Calculations on Cl diffusion into the Si/Ti-terminated Ti5Si3(0001) surface (Cl coverage 2.1 atoms/nm², from the most stable surface site to the most stable subsurface site up to 2.15 Å deep) with r2SCAN+rVV10 + harmonic transition-state theory on rescaled rev-vdW-DF2 geometries and vibrations (remark: not checked against measurements; the slab may have a lower magnetic state) yield a log₁₀ k (T = 200 °C, k in s⁻¹) of -33.0, a log₁₀ k (T = 300 °C, k in s⁻¹) of -25.2 and a log₁₀ k (T = 400 °C, k in s⁻¹) of -19.6.

With r2SCAN+rVV10 + harmonic transition-state theory on rescaled rev-vdW-DF2 geometries and vibrations, we obtain for inward diffusion of H at the Si-terminated ZrSi2(021) surface (axes c < a < b, the most weakly bound atom of an adsorbed layer of 9.8 H atoms/nm² (6 per cell), with the others left on the surface, from its most stable site up to 2.58 Å deep to that 2.58 to 5.16 Å deep, no tunneling) (remark: not checked against measurements) a log₁₀ k (T = 200 °C, k in s⁻¹) of 9.2, a log₁₀ k (T = 300 °C, k in s⁻¹) of 9.9 and a log₁₀ k (T = 400 °C, k in s⁻¹) of 10.4.

Calculations on H in-diffusion at the ferromagnetic Ni(111) surface (deeper penetration, 0–2.15 Å → 2.15–4.3 Å, of the weakest-bound H from a 14.7 nm⁻² layer (7 per cell), most stable site to most stable site, other adatoms kept on the surface, no tunneling correction) with rev-vdW-DF2 + harmonic transition-state theory (remark: not checked against measurements) yield a log₁₀ k (T = 200 °C, k in s⁻¹) of 6.7, a log₁₀ k (T = 300 °C, k in s⁻¹) of 7.8 and a log₁₀ k (T = 400 °C, k in s⁻¹) of 8.6.

Calculations on H penetration into Pd(111) (deeper penetration, 0–2.15 Å → 2.15–4.3 Å, of the weakest-bound H from a 10.1 nm⁻² layer (6 per cell), most stable site to most stable site, other adatoms kept on the surface, no tunneling correction) with RPBE + harmonic transition-state theory on rescaled rev-vdW-DF2 geometries and vibrations (remark: not checked against measurements) yield a log₁₀ k (T = 200 °C, k in s⁻¹) of 10.0, a log₁₀ k (T = 300 °C, k in s⁻¹) of 10.5 and a log₁₀ k (T = 400 °C, k in s⁻¹) of 10.8.

With BEEF-vdW + harmonic transition-state theory on rescaled rev-vdW-DF2 geometries and vibrations, we obtain for N migration toward the surface in the Al-terminated γ-TiAl(110) slab (indices of the four-atom cell, 1.5 N atoms/nm², from its most stable site 2.15 to 5 Å deep to that up to 2.15 Å deep) (remark: not checked against measurements) a log₁₀ k (T = 200 °C, k in s⁻¹) of -9.6, a log₁₀ k (T = 300 °C, k in s⁻¹) of -5.6 and a log₁₀ k (T = 400 °C, k in s⁻¹) of -2.8.

With r2SCAN+rVV10 + harmonic transition-state theory on rescaled rev-vdW-DF2 geometries and vibrations, we obtain for inward diffusion of B at the Si/Ti-terminated C54-TiSi2(131) surface (axes a < b < c, 1.4 B atoms/nm², from its most stable site up to 2.15 Å deep to that 2.15 to 4.3 Å deep) (remark: not checked against measurements; the saddle leads to a state with a displaced host atom) a log₁₀ k (T = 200 °C, k in s⁻¹) of -0.2, a log₁₀ k (T = 300 °C, k in s⁻¹) of 2.1 and a log₁₀ k (T = 400 °C, k in s⁻¹) of 3.7.

Calculations on F diffusion into the Si/Ti-terminated TiSi(210) surface (axes b < c < a, the most weakly bound atom of an adsorbed layer of 5.1 F atoms/nm² (5 per cell), with the others left on the surface, from its most stable site on the surface to that up to 2.15 Å deep) with RPBE + harmonic transition-state theory on rescaled rev-vdW-DF2 geometries and vibrations (remark: not checked against measurements) yield a log₁₀ k (T = 200 °C, k in s⁻¹) of -12.5, a log₁₀ k (T = 300 °C, k in s⁻¹) of -8.1 and a log₁₀ k (T = 400 °C, k in s⁻¹) of -5.1.

Calculations on outward diffusion of C at the Ru(10-11) surface (1.5 C atoms/nm², from its most stable site 2.15 to 4.3 Å deep to that up to 2.15 Å deep) with r2SCAN+rVV10 + harmonic transition-state theory on rescaled rev-vdW-DF2 geometries and vibrations (remark: the same calculation in rev-vdW-DF2 missed its lab check) yield a log₁₀ k (T = 200 °C, k in s⁻¹) of -4.6, a log₁₀ k (T = 300 °C, k in s⁻¹) of -1.5 and a log₁₀ k (T = 400 °C, k in s⁻¹) of 0.7.